First-principles data

Calculations on ordered Bi₄Se₂.₅S₀.₅ (space group C2/m, No. 12) with PET-OMAD-S (machine-learned potential) (remark: doubtful: it includes the strain energy of another functional's geometry) yield an enthalpy of mixing ΔH_mix from the R3̄m end members Bi₄Se₃ and Bi₄S₃ of -1.079 meV per atom.
Calculations on ordered Bi₄Se₀.₅S₂.₅ (space group C2/m, No. 12) with PET-OMAD-S (machine-learned potential) (remark: doubtful: it includes the strain energy of another functional's geometry) yield an enthalpy of mixing ΔH_mix from the R3̄m end members Bi₄Se₃ and Bi₄S₃ of 6.747 meV per atom.